First-principles data

Compound, Symmetry, Case, Functional, Remark, Result
indium manganese zirconium selenide In₂MnZr₂Se₆, C2/m, "(1 1 0)-oriented surface, film thickness 10.9 Å", r2SCAN, -, surface energy γ 0.45 J m⁻²
intermetallic V₄NiGa, Cmmm, "(1 0 0)-oriented surface, film thickness 3.9 Å", PBEsol, -, electronic DOS in a window of about ±0.2 eV centered on the Fermi energy 1.304 states/eV per atom
ScVFe2, P4/mmm, "(110) surface, 6.2 Å film", r2SCAN, doubtful, net spin moment 0.43 μB/atom
indium gallium aluminum selenide In₂GaAlSe₆, C2/c, -, HSE06, -, calculated smallest direct gap 1.466 eV
Sn2Ge3, C2/m, "In substituting for Ge (site 2 of 3), 1 in 18", AM05, -, electronic DOS in a window of about ±0.4 eV centered on the Fermi energy 0.150 states/eV per atom
TaIrO4, C2/m, "(001) surface, 12.7 Å film", PBEsol, -, surface energy γ 1.26 J m⁻²
intermetallic ScPt₂In, -, "(110) slab, about 9 Å thick, with magnesium in place of the outermost indium", PBEsol, -, work function 4.04 eV
purple gold (AuAl₂), -, "substitutional nickel on the aluminum site, site fraction 1/16", WC, -, electronic DOS in a window of about ±0.4 eV centered on the Fermi energy 0.378 states/eV per atom
Al₆PAs₅, R3, -, r2SCAN, -, atomic volume 22.4 Å^3/atom
titanium niobium tungsten nitride TiNbWN₃, P3m1, "neutral nitrogen vacancy (next to 3 Nb and 3 Ti), cell size N_atoms = 24", WC, -, electronic DOS in a window of about ±0.4 eV centered on the Fermi energy 0.406 states/eV per atom
ordered In₀.₂₅Ga₀.₇₅S, R3m, "neutral indium vacancy, relative to the pure elements, supercell of 32 atoms", LDA, doubtful: it includes the strain energy of another functional's geometry, defect formation enthalpy ΔH_f 3.34 eV
ordered TiTa₂.₅Nb₀.₅, I4/mmm, -, rev-vdW-DF2, -, electronic DOS in a window of about ±0.4 eV centered on the Fermi energy 1.516 states/eV per atom
hafnium platinum germanide Hf₆PtGe₂, P31m, "substitutional silver on the platinum site, site fraction 1/6", HSE06, doubtful: it includes the strain energy of another functional's geometry, ΔE_sub 3.06 eV
magnesium osmium oxide MgOsO₄, P2/c, -, vdW-DF2, -, calculated electronic band gap 0.00 eV
Y2PtGa2, C2/m, -, PET-OMAD-S (machine-learned potential), without LO-TO splitting, highest phonon wavenumber at q = 0 (without LO–TO splitting) 218 cm-1
intermetallic PdNiIn₃, P3̄m1, "(101̄0)-oriented surface, film thickness 3.8 Å", HSEsol, -, calculated electronic band gap 0.00 eV